crystal, space group, system, theory, remark, result
ordered In₀.₇₅Ga₀.₂₅Se, "Cm, monoclinic", "ultrathin sheet, 1L", r²SCAN+D3(BJ), doubtful, ionization potential (IP) 6.2 eV
Ge₄H, -, "ultrathin sheet, Br-terminated in place of the outermost H", HSE, -, calculated Eg 0.7 eV
Sn3ZnO4, Pmm2, -, PBE+D3(BJ), -, cell parameter a 3.811 Å; b-axis length 7.773 Å; unit-cell parameter c 4.703 Å
Pt₂S₂TeSe, -, ultrathin sheet, GGA-PBE, doubtful, ionization potential (IP) 6.2 eV
ordered InSe₀.₅S₀.₅, "Pm, monoclinic", "ultrathin sheet, 1L", r²SCAN+D3(BJ), -, conduction band minimum below the vacuum level 4.2 eV
2H-Si₀.₅Ge₀.₅, -, "(10-10) facet, 10.1 Å layer with hydrogen surface passivation", GGA-PBEsol, -, ionization potential (IP) 4.4 eV
half-Heusler magnesium silver antimonide, -, "Ge substituting for Sb, 1 in every 8 substituted", r²SCAN+SOC, doubtful: it includes the strain energy of another functional's geometry, energy of substitution 0.5 eV
CdZnGeO4, Pmma, -, GGA-PBEsol, -, average volume per atom 12 Å^3/atom